Calculated properties

Task: estimate the DFT (LDA) result for Sc4S (R-3m) (at p = 1 GPa).
Answer: cell volume per atom 20.7 Å3/atom

Q: What does optB88-vdW give for KMgTlF4 (I4mm)?
A: The cell volume per atom is 16.0 Å3/atom.

Task: estimate the PET-MAD-S 1.6 (machine-learned potential) result for Sn2Ge2Te7Se (P1).
Answer: B_0 20 GPa

Task: estimate the vdW-DF3-opt1 result for Zn4AsPN6 (Cm).
Answer: cell volume per atom 11.0 Å3/atom